DFT results

intergranular diffusion of Ni along the Σ5 (210)[001] symmetrical tilt boundary in fcc Ag by r2SCAN (remark: this method missed its lab check) => energy penalty for substitutional occupancy by Ni relative to its most stable state there 0.00 eV, relative energy of the substitutional Ni–vacancy pair on Ag sites, referenced to the most stable Ni state there 0.11 eV